DFT results

| formula | symmetry | case | functional | mean lattice thermal conductivity κ$_L$ at 300 K (BTE, machine learning potential) [W/(m K)] | largest principal value of the lattice thermal conductivity tensor at 300 K (machine learning interatomic potential, phonon BTE) [W/(m K)] | smallest principal value of the MLIP-based BTE lattice thermal conductivity tensor at 300 K [W/(m K)] | anisotropy factor κ$_{lat}$(max)/κ$_{lat}$(min) at T = 300 K from the BTE with MLIP force constants | orientation-averaged phonon thermal conductivity at 300 K excluding phonon-isotope scattering (BTE with MLIP force constants) [W/(m K)] | average phonon linewidth as a percentage of frequency at 300 K from a BTE calculation with a machine learning potential (MLP) [%] |
|---|---|---|---|---|---|---|---|---|---|
| La$_3$GaPo$_6$ | Cmc2$_1$, no. 36 | temperature: 300 | Boltzmann equation in PET-MAD, on a structure that the potential relaxed and DFT didn't | 1.00 | 1.11 | 0.89 | 1.25 | 1.00 | 2.00 |